DFT results

r²SCAN gives interstitial bromine (Brᵢ) in RhSi (No. 62) (Br kicks out one Si and occupies its site, HBr and H₂ partial pressures of 1 bar each, neglecting compound formation) (remark: not checked against measurements; the lowest interstitial has a host atom off its site, which may take a high barrier to reach; the small cell strains the interstitial, raising its energy) a log10 of the equilibrium concentration of dissolved Br in atoms per host atom at 100 °C of -88.0, a log10 of the equilibrium concentration of dissolved Br in atoms per host atom at 400 °C of -51.0 and a log10 of the equilibrium concentration of dissolved Br in atoms per host atom at 800 °C of -33.7.
r²SCAN+rVV10 on rescaled r²SCAN geometries predicts that interstitial bromine (Brᵢ) in TaC (No. 225) (Br kicks out one C and occupies its site, HBr and H₂ partial pressures of 1 bar each, neglecting compound formation) (remark: not checked against measurements; the small cell strains the interstitial, raising its energy) has a log10 of the equilibrium concentration of dissolved Br in atoms per host atom at 100 °C of -151.9, a log10 of the equilibrium concentration of dissolved Br in atoms per host atom at 400 °C of -86.3 and a log10 of the equilibrium concentration of dissolved Br in atoms per host atom at 800 °C of -55.9.